Simulation summary

Calculations on Si(Al)–V(Al) in wurtzite AlN (charge 0, spin 1, about C1 symmetry, nucleus: N with 3 Al at 1.81 to 1.82 Å, 3.4 Å from the atom with the most spin) with hybrid DFT (HSE06) yield an isotropic part of the nitrogen-14 hyperfine tensor of 6.52 MHz, an axial part b of the ¹⁴N hyperfine interaction (A∥ = a_iso + 2b) of 3.63 MHz, a ¹⁴N quadrupole coupling constant e²qQ/h of 0.66 MHz, a η_EFG of 0.21, a N↑ − N↓ in the atom's Voronoi cell of 0.149 electrons and a Ns↑ − Ns↓ in the atom's PAW sphere of 0.006 electrons.